Simulation summary

vdW-DF-C09 gives FeTi2S4 (C2/m) a density of states within about 0.2 eV of the Fermi energy of 0.544 states/eV per atom.

GGA-PBEsol predicts that the (11-20) surface of Be₂Co₄GaGe (R-3m) (5.8-Å-thick slab) has a density of states within about 0.2 eV of the Fermi energy of 0.990 states/eV per atom.

LDA predicts that a thin film exposing the (10-10) face of TiCrSb₂ (≈14-Å-thick layer) has a density of states within about 0.2 eV of the Fermi energy of 0.642 states/eV per atom, a spin polarization near E_F of 9.63 % and a largest atomic spin magnetic moment of 2.743 Bohr magnetons.

revPBE gives the (001) surface of Zr₂AlN₃ (I4/mmm) (20.0-Å-thick slab) a density of states within about 0.2 eV of the Fermi energy of 0.268 states/eV per atom.

GGA-PBEsol gives the (100) surface of antimony(III) telluride (Immm) (4.3-Å-thick slab) (remark: doubtful) a density of states within about 0.2 eV of the Fermi energy of 0.485 states/eV per atom.

r²SCAN predicts that the (10-10) surface of hafnium mononitride (P6₃/mmc) (8.1-Å-thick slab) has a density of states within about 0.2 eV of the Fermi energy of 0.322 states/eV per atom.

GGA-PBEsol predicts that the (110) surface of CoNi₂Cu₂ (I4/mmm) (5.3-Å-thick slab) has a density of states within about 0.2 eV of the Fermi energy of 1.138 states/eV per atom, a spin polarization near E_F of -70.15 % and a largest atomic spin magnetic moment of 1.905 Bohr magnetons.

GGA-PBEsol gives the (010) surface of TiNbAl4 (Amm2) (7.8 Å film) a density of states within about 0.2 eV of the Fermi energy of 0.700 states/eV per atom.

GGA-PBE predicts that the (010) surface of Sc₂Nb₂AuAg (Cm) (4.5-Å-thick slab) has a density of states within about 0.2 eV of the Fermi energy of 0.995 states/eV per atom.

GGA-PBEsol gives the (0001) surface of MgAl2 (P-3m1) (21.5 Å film) a density of states within about 0.2 eV of the Fermi energy of 0.430 states/eV per atom.

PW91 gives the (001) surface of C54 titanium disilicide (Fddd) (12.8-Å-thick slab) a density of states within about 0.2 eV of the Fermi energy of 0.563 states/eV per atom.

GGA-PBE gives a thin film exposing the (110) face of NiZn (t ≈ 8 Å, outermost Zn atoms replaced with Fe) a density of states within about 0.2 eV of the Fermi energy of 0.710 states/eV per atom, a spin polarization near E_F of -43.79 % and a largest atomic spin magnetic moment of 3.063 Bohr magnetons.

GGA-PBE predicts that a thin film exposing the (001) face of ruthenium metal (t ≈ 10 Å, outermost Ru atoms replaced with Cu) has a density of states within about 0.2 eV of the Fermi energy of 1.367 states/eV per atom.

rev-vdW-DF2 gives WHfSe₄ (Cm) a density of states within about 0.2 eV of the Fermi energy of 0.539 states/eV per atom.

LDA predicts that SbTaSe₄ (Cm) has a density of states within about 0.2 eV of the Fermi energy of 0.346 states/eV per atom.

GGA-PBEsol predicts that FePtGa₂ (P4/mmm) (remark: doubtful) has a density of states within about 0.2 eV of the Fermi energy of 0.309 states/eV per atom and a modulus of elasticity (Hill average) of 151.8 GPa.

GGA-PBE gives the (100) surface of Pt2GeSi (Pmma) (9.9 Å film) a density of states within about 0.2 eV of the Fermi energy of 0.187 states/eV per atom.

AM05 predicts that the (110) surface of Nb₂W₃ (C2/m) (4.3-Å-thick slab) has a density of states within about 0.2 eV of the Fermi energy of 1.031 states/eV per atom.

r²SCAN predicts that the (100) surface of AgCuIn₄ (I422) (13.5-Å-thick slab) (remark: doubtful) has a density of states within about 0.2 eV of the Fermi energy of 0.384 states/eV per atom.

GGA-PBEsol predicts that a (010) film of PdNiSi2 (about 11 Å thick (on the ordered crystal's own axes)) has a density of states within about 0.2 eV of the Fermi energy of 0.338 states/eV per atom.

SCC-DFTB (tight binding) gives the (311) surface of elemental silver (Fm-3m) (12.5-Å-thick slab) a density of states within about 0.2 eV of the Fermi energy of 0.315 states/eV per atom.

LDA predicts that a sheet of ZrTi2SnTe8 (P2/m) (3 layers) has a density of states within about 0.2 eV of the Fermi energy of 0.485 states/eV per atom.

GGA-PBE predicts that MnFeO2 (I41/amd) has a density of states within about 0.2 eV of the Fermi energy of 0.704 states/eV per atom, a spin polarization near E_F of -45.49 % and a largest atomic spin magnetic moment of 4.136 Bohr magnetons.

GGA-PBE predicts that the (11-20) surface of ScNb (P-6m2) (9.2-Å-thick slab) has a density of states within about 0.2 eV of the Fermi energy of 1.350 states/eV per atom.